Computed values

Within r²SCAN+rVV10, a polar o-phase (Pca21) HfO2 (101) film with 8 layers of metal ions and vacuum on both sides (polar c axis, 1 NH substituting for O per face in a 36 Å² surface cell) (remark: not checked against measurements; it may have no barrier to the lower form; only metastable) is found to have an ECoN in cation layer 1 (numbered from the positive face of the polarization) of 5.2, an ECoN in cation layer 2 (numbered from the positive face of the polarization) of 6.6, an ECoN in cation layer 3 (numbered from the positive face of the polarization) of 6.7, an ECoN in cation layer 4 (numbered from the positive face of the polarization) of 6.6, an ECoN in cation layer 5 (numbered from the positive face of the polarization) of 6.6 and an ECoN in cation layer 6 (numbered from the positive face of the polarization) of 6.4.
Within r²SCAN+rVV10, a freestanding (111)-oriented monoclinic Hf0.5Zr0.5O2 (P21/c) thin film with a thickness of 2 cation layers (Hf and Zr occupying alternate planes, relaxed in-plane cell vectors, as-cleaved areas used, adsorbate-free) (remark: not checked against measurements; the film left that phase as it relaxed, and what it became depends on the search) is found to have a layer-resolved ECoN averaged over both slab faces, cation layer 1 from the surface of 6.9.
Within r²SCAN+rVV10, a polar o-phase (Pca21) ZrO2 (100) film with 6 layers of metal ions and vacuum on both sides (c is the polar axis, O adatoms bound as peroxide, 2 per 26 Å² on each surface) (remark: not checked against measurements) is found to have a layer-resolved ECoN averaged over both slab faces, cation layer 1 from the surface of 6.5, a layer-resolved ECoN averaged over both slab faces, cation layer 2 from the surface of 6.3 and a layer-resolved ECoN averaged over both slab faces, cation layer 3 from the surface of 6.6.